DFT results

one Mn atom on suspended single-layer 1T-TiS2 with a closest-spaced pair of V_S, one per face
functional: RPBE on r²SCAN+rVV10 geometries
remark: not checked against measurements; the empty opening is metastable
cross-layer diffusion barrier starting at the landing site: 0.90 eV

one Pd atom on free-standing monolayer 1H-WSe2 with a vacancy of one W and three of its Se neighbours (cut from the upper face)
functional: r²SCAN+rVV10
remark: not checked against measurements; leaving the opening costs more
through-sheet diffusion barrier from above, starting at the landing site: 0.43 eV
crossing barrier from the lower face to the upper face, with the landed adatom as initial state: 0.02 eV
energy barrier for passing through the monolayer from its lowest-energy site: 0.55 eV

one Sb atom on free-standing graphene with a divacancy rebuilt as three pentagons and three heptagons
functional: RPBE on r²SCAN+rVV10 geometries
remark: not checked against measurements; assumes that the spin changes freely
cross-layer diffusion barrier starting at the landing site: 6.09 eV

one K atom on free-standing monolayer 1H-MoS2 with Re in place of one Mo
functional: rev-vdW-DF2 on r²SCAN+rVV10 geometries
remark: not checked against measurements
cross-layer diffusion barrier starting at the landing site: 9.99 eV

single Y atom on free-standing graphene with a six-atom vacancy (one ring removed) whose 6 edge atoms are each terminated by one H
functional: RPBE on r²SCAN+rVV10 geometries
remark: not checked against measurements
cross-layer diffusion barrier starting at the landing site: 1.11 eV

single Sn atom on suspended single-layer 1H-MoSe2 with one V_Se in the top face
functional: HSE06+rVV10 on r²SCAN+rVV10 geometries
remark: not checked against measurements; assumes that the spin changes freely
through-sheet diffusion barrier from above, starting at the landing site: 6.09 eV
crossing barrier from the lower face to the upper face, with the landed adatom as initial state: 3.91 eV

single Rh atom on free-standing ML 1H-WS2 with an in-plane S divacancy, both vacancies in the top face at adjacent sites
functional: RPBE on r²SCAN+rVV10 geometries
remark: not checked against measurements
through-sheet diffusion barrier from above, starting at the landing site: 4.22 eV
crossing barrier from the lower face to the upper face, with the landed adatom as initial state: 2.41 eV

one Mn atom on free-standing monolayer h-BN with a single B vacancy, at 2% biaxial tension
functional: HSE06+rVV10 on r²SCAN+rVV10 geometries
remark: not checked against measurements
cross-layer diffusion barrier starting at the landing site: 0.41 eV

Mo adatom on free-standing h-BN monolayer containing a four-atom nanopore (one N and its three nearest neighbours) with O in place of its 6 rim atoms
functional: rev-vdW-DF2 on r²SCAN+rVV10 geometries
remark: not checked against measurements; the top is a crossing of two electronic states; assumes that the spin changes freely
cross-layer diffusion barrier starting at the landing site: 0.76 eV

isolated Ga atom on a suspended pristine 1H-WS2 monolayer
functional: rev-vdW-DF2 on r²SCAN+rVV10 geometries
remark: not checked against measurements
cross-layer diffusion barrier starting at the landing site: 5.87 eV

isolated Nb atom on a suspended pristine 1H-NbS2 monolayer
functional: r²SCAN+rVV10 on rev-vdW-DF2 geometries
remark: not checked against measurements; noisy, as this method makes the sheet falsely magnetic
cross-layer diffusion barrier starting at the landing site: 2.89 eV

one Bi atom on free-standing monolayer 1T-PtS2 with two S vacancies, one in each face and as close as they can be
functional: rev-vdW-DF2 on r²SCAN+rVV10 geometries
remark: not checked against measurements; the empty opening is metastable; leaving the opening costs more
cross-layer diffusion barrier starting at the landing site: 2.21 eV

single Cr atom on free-standing monolayer 1H-MoS2 with one S of the top layer substituted by O
functional: r²SCAN+rVV10
remark: not checked against measurements; the path crosses beside the opening; assumes that the spin changes freely
through-sheet diffusion barrier from above, starting at the landing site: 3.21 eV
crossing barrier from the lower face to the upper face, with the landed adatom as initial state: 3.08 eV
energy barrier for passing through the monolayer from its lowest-energy site: 3.24 eV

one Ag atom on free-standing pristine monolayer 1H-WSe2, at 2% biaxial tension
functional: r²SCAN+rVV10
remark: not checked against measurements
cross-layer diffusion barrier starting at the landing site: 3.25 eV

single Sc atom on freestanding 1T-ZrS2 monolayer with one S vacancy in the top S layer
functional: RPBE on r²SCAN+rVV10 geometries
remark: not checked against measurements; may not be converged; a trap on the path costs more to leave
through-sheet diffusion barrier from above, starting at the landing site: 1.20 eV
crossing barrier from the lower face to the upper face, with the landed adatom as initial state: 1.48 eV

one Sb atom on free-standing monolayer h-BN with a six-atom hole (one ring) whose 6 rim atoms each carry one H
functional: rev-vdW-DF2 on r²SCAN+rVV10 geometries
remark: not checked against measurements; assumes that the spin changes freely
cross-layer diffusion barrier starting at the landing site: 1.58 eV